formula  space group  system  method  remark  result  expt.
zinc-blende Si0.5Ge0.5  F-43m  (110) plane strained biaxially by -1.2%  Tersoff (force field)  -  lowest optical-branch frequency at the BZ center (negative for an imaginary mode) 450.4 cm⁻¹  -
BCsN2Na2  I4/mmm  -  PBEsol+D3(BJ)  doubtful  electron effective mass 0.35 m₀  -
ilmenite-type zinc metatitanate  -  [0001] axis strained uniaxially by +0.75%  PET-OMat-S+D3(BJ) (machine-learned potential)  -  cell volume per atom 10.5 Å³ per atom  -
NaN3 (sodium azide)  I4/mcm  -  HSE06+BSE  -  binding energy Eb of the lowest-energy direct exciton 2.232 eV; refractive index n at 589 nm with electron-hole interaction 1.821  NaN3 (R-3m): refractive index 1.52 (along c)
YSc2Ga2N5  R-3m  -  PBEsol  -  hole eff. mass (directional harmonic avg.) 0.635 m₀; G_Hill 88.24 GPa; E_Hill 231.3 GPa; elastic tensor component C11 375.6 GPa; elastic tensor component C12 139.2 GPa  -
AuIn3Sb4  I-42m  -  PBEsol  -  formation energy 0.03 eV atom⁻¹  -
AgCaP  F-43m  -  vdW-DF-cx  -  formation energy -0.53 eV atom⁻¹  -
Si4GeSn3  Pmm2  +0.8% biaxial strain in the (010) plane  PBEsol  -  cell volume per atom 25.5 Å³ per atom  -
NbHfC  P3m1  -  PBEsol  without LO-TO splitting  top zone-centre optical mode 600 cm⁻¹  -
Cd2Hg2S5Zn  R3m  (0001) plane strained biaxially by -0.75%  HSE06  -  lowest optical-branch frequency at the BZ center (negative for an imaginary mode) 23.73 cm⁻¹  -
RbCoF6  R-3m  -  r2SCAN  without LO-TO splitting  top zone-centre optical mode 676 cm⁻¹  -
MoNb2Zn  P4/mmm  -  r2SCAN  doubtful  average vF 4.097 10⁵ m/s  -
rock-salt strontia  Fm-3m  -  DD-r2SCANH  -  calculated direct band gap 6.204 eV  smallest direct gap 5.79 eV (NaCl type, single crystal, 2 K, direct gap at X point)
ordered Hf0.2Ti0.8Se2  P-3m1  lattice fixed to that of HfZr4Se10  rVV10  -  density of states N(E) averaged over approximately EF ± 0.4 eV 0.565 states/eV per atom  -
S2SeZn3  R3m  -  Stillinger-Weber (force field)  -  cell volume per atom 20.9 Å³ per atom  -
half-Heusler AsHfRh  F-43m  -  PET-OMat-S (machine-learned potential)  -  lowest optical-branch frequency at the BZ center (negative for an imaginary mode) 169.9 cm⁻¹  -
AgCu2Ir  P4/mmm  -  r2SCAN+SOC  doubtful  average vF 4.315 10⁵ m/s  -
CoPtB2  Amm2  on the lattice of CoNiB2  PBEsol+SOC  -  density of states N(E) averaged over approximately EF ± 0.2 eV 0.345 states/eV per atom  -
CsKRb2Te2  P-3m1  -  r2SCAN  -  bulk elastic modulus 14 GPa  -
BeCs4P2  R-3m  -  r2SCAN  -  formation energy -0.51 eV atom⁻¹  -
Pb6Se7Sn  R-3m  -  r2SCAN  without LO-TO splitting  top zone-centre optical mode 154 cm⁻¹  -
Mo3N4V  P-3m1  -  N12  -  density of states N(E) averaged over approximately EF ± 0.2 eV 0.426 states/eV per atom  -
AgPt4  I4/m  -  HSE06  -  density of states N(E) averaged over approximately EF ± 0.2 eV 0.530 states/eV per atom  -
hexagonal-diamond germanium  P6_3/mmc  [1-100] axis strained uniaxially by -1%  MACE-MPA-0 (machine-learned potential)  -  lowest optical-branch frequency at the BZ center (negative for an imaginary mode) 74.79 cm⁻¹  -
La2SbTe  P4/mmm  -  LDA  -  lowest optical-branch frequency at the BZ center (negative for an imaginary mode) 56.61 cm⁻¹  -
As2Ga5PSb2  R3m  lattice fixed to that of In5PAs2Sb2  HISS  -  calculated bandgap energy 0.00 eV  -
LiVSeS2  Cm  -  MACE-MPA-0 (machine-learned potential)  doubtful: it relaxed to a cell whose proportions differ from the given one's by over 8%  cell volume per atom 24.2 Å³ per atom  -
inverse Heusler CoFe2Si  -  (001) in-plane biaxial strain of +1.5%, no out-of-plane cell relaxation  SCAN  -  density of states N(E) averaged over approximately EF ± 0.2 eV 0.382 states/eV per atom; average vF 4.266 10⁵ m/s; spin polarisation of the electronic states near the Fermi level 48.12 %; highest spin moment of any atom 2.794 Bohr magnetons  -
LaSiTa  P4/nmm  -  HSE06  doubtful  density of states N(E) averaged over approximately EF ± 0.2 eV 0.475 states/eV per atom  -
HfPtSi  P-62m  -  PBEsol  -  G_Hill 91.39 GPa; E_Hill 238.8 GPa; relative energy vs. the Pnma polymorph 59.14 meV atom⁻¹; Poisson's ratio νH in the Hill approximation 0.306; longitudinal wave velocity of the polycrystalline aggregate 4.827 km s⁻¹; transverse sound velocity vt of the polycrystalline aggregate 2.551 km s⁻¹  -
Mg3Y  I4/mmm  -  HSE06  -  density of states N(E) averaged over approximately EF ± 0.2 eV 0.471 states/eV per atom  -
As2Pd2Y  P-3m1  -  AM05  -  calculated bandgap energy 0.00 eV  -